Al₄Sr [I4/mmm] | r²SCAN | width of the hyperbolic energy window: 0.27 eV | C*ab: 5 | CIE L*: 82 | redness (a*): 1 | b* color value (+ yellow, − blue): -5 | lowest plasma energy ħω_p over all polarisations: 2.45 eV